DFT results

DFT (r2SCAN) predicts that the (11-3) surface of HfPdGe in P21/m (ending in PdGe3 over 2 Hf) has a surface energy per unit area of 1.71 J m-2.

DFT (r2SCAN) gives the (0001) Gd6MoO12 surface in R-3, #148 (outermost layer 3 O, subsurface 3 O and 3 Gd) a surface energy per unit area of 0.81 J m-2.

DFT (r2SCAN) predicts that the (010) Sr2Pt2Ge surface in Fdd2, #43 (outermost layer a half-occupied layer of Ge, subsurface Sr) has a surface energy per unit area of 0.87 J m-2.

DFT (r2SCAN) gives the (110) surface of Rb2Co3S4 in Ibam (ending in half a plane of Co over 2 S and Rb) a surface energy per unit area of 0.65 J m-2.

r2SCAN+rVV10 gives the (001) MnFeTe2 surface in P-4m2, #115 (outermost layer Te, subsurface MnFe) a surface energy per unit area of 0.17 J m-2.

DFT (r2SCAN) gives the (100) surface of BaLa2O4 in Pnma (ending in half a plane of Ba over O) a surface energy per unit area of 0.82 J m-2.

DFT (r2SCAN) gives the (210) NbPdSi surface in Pnma, #62 (outermost layer Si, subsurface Nb) a surface energy per unit area of 1.97 J m-2.

DFT (r2SCAN) predicts that the (111) AgCr2S4 surface in Fd-3m, #227 (outermost layer a half-occupied layer of Cr, subsurface Ag) has a surface energy per unit area of 0.86 J m-2.

DFT (r2SCAN) gives the (30-1) LaY3S6 surface in P21/m, #11 (outermost layer S, subsurface 2 S) a surface energy per unit area of 0.65 J m-2.

r2SCAN+rVV10 gives the (111) surface plane of samarium ditelluride (SmTe2) in P4/nmm, #129 (outermost layer Sm, subsurface Te) a surface energy per unit area of 0.50 J m-2.

r2SCAN+U gives the (10-1) Co(VO)2(PO4)2 surface in P21/c, #14 (outermost layer V, subsurface 2 O) a surface energy per unit area of 1.18 J m-2.

r2SCAN+rVV10 predicts that the (10-11) Na2Hf(OH)6 surface in R-3, #148 (outermost layer H, subsurface O and Na) has a surface energy per unit area of 0.38 J m-2.